tetragonal K4Zn4As2BiSb (I4mm) by PET-MAD-S 1.6 (machine-learned potential) → formation energy from the elements -0.5 eV per atom
trigonal CaRh2S6 (P-31m) by r2SCAN-L (remark: doubtful: it includes the strain energy of another functional's geometry) → formation energy from the elements -0.6 eV per atom
tetragonal Au2Mn (I4/mmm) by RPA@PBEsol (remark: doubtful: it includes the strain energy of another functional's geometry) → formation energy from the elements -0.3 eV per atom
trigonal MgZn3Se2Te2 (P3m1) by rSCAN (remark: doubtful: it includes the strain energy of another functional's geometry) → formation energy from the elements -0.8 eV per atom